Calculated properties

At the DFT-PBE level, Rb2CuFeO4 (I-4) shows a volume per atom of 16.9 Å³ per atom. According to r2SCAN linear response, Ba2CuNbO6 (Fm-3m) (transition: Néel) has a T_N^MFA (linear response) of 309 K, a Weiss temperature from linear-response exchange parameters of -295 K, a width of the magnon spectrum calculated by linear response of 95 meV and a spin-wave velocity vsw from linear-response theory of 65.5 km s⁻¹.